Computed values

With PBE0-D3(BJ), we obtain for the gas-phase reaction TiF → Ti + F a d(Ti-F) to the leaving ligand in the reactant of 1.798 Å, a summed Wiberg-Mayer bond order to the departing ligand of 0.80, a relaxed stretching force constant of the bond being broken of 357 N/m, a net charge on the dissociating ligand in the undissociated reactant from Bader analysis of -0.74 e and a vertical electronic dissociation energy (unrelaxed fragments) of 590 kJ/mol.
With PBE0-D3(BJ), we obtain for the gas-phase reaction TiF(OH)3 → Ti(OH)3 + F a d(Ti-F) to the leaving ligand in the reactant of 1.770 Å, a summed Wiberg-Mayer bond order to the departing ligand of 0.81, a relaxed stretching force constant of the bond being broken of 413 N/m, a net charge on the dissociating ligand in the undissociated reactant from Bader analysis of -0.67 e and a vertical electronic dissociation energy (unrelaxed fragments) of 594 kJ/mol.